compound, theory, remark, result
non-crystalline Ge₄₂Se₃₄Sb₂₄, r2SCAN with HSE06's shift, a learned potential made the glass, refractive index at 1550 nm 4.395
non-crystalline Se₆₆Ge₂₁Te₁₃, r2SCAN with HSE06's shift, a learned potential made the glass, refractive index at 1550 nm 2.631
amorphous Mo50Zr50, r2SCAN meta-GGA, a learned potential made the glass, density 7.984 g/cm³; mean coordination 12.7; mean bond length 3.052 Å; formation energy 0.159 eV/atom
non-crystalline Al₀.₅Si₀.₃₆Ca₀.₁₄O₁.₄₇N₀.₀₉, r2SCAN meta-GGA, a learned potential made the glass, static dielectric constant 7.83
non-crystalline ZnO-Al₂O₃-In₂O₃ (molar ratio 78:18.9:3), r2SCAN meta-GGA, a learned potential made the glass, static dielectric constant 10.7
non-crystalline ZrO₂-La₂O₃-HfO₂-SiO₂ (molar ratio 64.7:15.6:13.9:5.8), r2SCAN with HSE06's shift, a learned potential made the glass, computed Tauc gap 5.20 eV; refractive index at 633 nm 2.092
non-crystalline ZrO₂-MgO (molar ratio 78:22), r2SCAN meta-GGA, a learned potential made the glass, static dielectric constant 22.9
amorphous Si63Al37 oxynitride with 12% N, r2SCAN meta-GGA, a learned potential made the glass, static dielectric constant 5.99
amorphous Ti51Ta24Te25 oxide, r2SCAN+rVV10, a learned potential made the glass, density 5.508 g/cm³; Young's modulus 94.6 GPa; mean coordination of the cations 5.27; mean bond length 1.946 Å; formation energy -2.70 eV/atom
non-crystalline B₂O₃-K₂O-SiO₂-Al₂O₃ (molar ratio 32:24.6:36.1:7.4), r2SCAN+rVV10, a learned potential made the glass, density 2.110 g/cm³; Young's modulus 21.7 GPa; mean bond length 2.126 Å; formation energy -2.67 eV/atom
amorphous Si oxynitride with 29% N, r2SCAN+rVV10, a learned potential made the glass, density 2.420 g/cm³; Young's modulus 108 GPa; mean coordination of the cations 3.97; mean bond length 1.663 Å; formation energy -2.28 eV/atom
amorphous Si58La28Zr14 oxynitride with 7% N, r2SCAN with HSE06's shift, a learned potential made the glass, computed Tauc gap 5.20 eV; refractive index at 633 nm 1.815
non-crystalline S₆₁As₂₂In₁₇, r2SCAN+rVV10, a learned potential made the glass, density 3.678 g/cm³; Young's modulus 25.7 GPa; mean coordination 3.01; mean bond length 2.446 Å; formation energy -0.292 eV/atom
non-crystalline Ge₄₂Se₂₉Te₂₉, r2SCAN with HSE06's shift, "a learned potential made the glass; this method failed a lab check: Tauc gap, between like materials", computed Tauc gap 0.680 eV
non-crystalline B₁₅C₁₄N₂₄Si₄₇ (2.261 g/cm3), r2SCAN meta-GGA, a learned potential made the glass, static dielectric constant 11.7
amorphous Si39As24Se37, r2SCAN+rVV10, a learned potential made the glass, density 3.528 g/cm³; Young's modulus 29.7 GPa; mean coordination 3.03; mean bond length 2.355 Å; formation energy -0.159 eV/atom
amorphous La62Hf38 oxynitride with 35% N, r2SCAN meta-GGA, a learned potential made the glass, static dielectric constant 23.4
non-crystalline BaO-TeO₂ (molar ratio 10:90), r2SCAN with HSE06's shift, a learned potential made the glass, computed Tauc gap 3.55 eV; refractive index at 633 nm 2.157
non-crystalline C₅N₄₁Si₅₄ (2.751 g/cm3), r2SCAN with HSE06's shift, a learned potential made the glass; this method failed a lab check: refractive index, refractive index at 633 nm 2.710
non-crystalline Si₀.₄₁B₀.₀₇N₀.₀₉H₀.₄₃ (1.956 g/cm3), r2SCAN+rVV10, a learned potential made the glass, Young's modulus 65.5 GPa; mean coordination 3.93; mean bond length 2.110 Å; formation energy -0.0335 eV/atom; pressure 2.8 GPa
non-crystalline As₃₇Ge₂₉Se₂₈S₆, r2SCAN+rVV10, a learned potential made the glass, density 4.564 g/cm³; Young's modulus 29.1 GPa; mean coordination 2.93; mean bond length 2.438 Å; formation energy -0.0439 eV/atom
"non-crystalline In₂O₃-Ga₂O₃-ZnO (34.4 mol% In₂O₃ and 21.9 mol% Ga₂O₃, balance ZnO)", r2SCAN meta-GGA, a learned potential made the glass, static dielectric constant 13.6
non-crystalline Sb₄₀S₃₆Te₂₄, r2SCAN with HSE06's shift, "a learned potential made the glass; this method failed a lab check: Tauc gap, between like materials", computed Tauc gap 1.09 eV
non-crystalline Al₂O₃-B₂O₃ (molar ratio 61:39), r2SCAN meta-GGA, a learned potential made the glass, static dielectric constant 6.43